{"formula": "Bi2Pd", "sg": "I4/mmm", "case": "-3.6% uniaxial strain along [110]", "xc": "r2SCAN+rVV10", "remark": "doubtful", "energy relative to the unstrained cell [meV/atom]": 4.608}
{"formula": "indium(III) nitride (InN)", "case": "(0001)-plane biaxial strain: +3%", "xc": "r2SCAN", "energy relative to the unstrained cell [meV/atom]": 21.27, "mean in-plane stress, positive in tension [GPa]": 7.083}
{"formula": "CrHf2N3", "sg": "#164", "case": "(0001)-plane biaxial strain: +3%", "xc": "PET-OMat-S (machine-learned potential)", "energy relative to the unstrained cell [meV/atom]": 23.79, "mean in-plane stress, positive in tension [GPa]": 11.64}
{"formula": "VTiCN", "sg": "R3m", "case": "-1.5% uniaxial strain along [0001], other dimensions held", "xc": "PET-OMAD-S (machine-learned potential)", "energy relative to the unstrained cell [meV/atom]": 3.035, "uniaxial stress, positive in tension [GPa]": -7.209}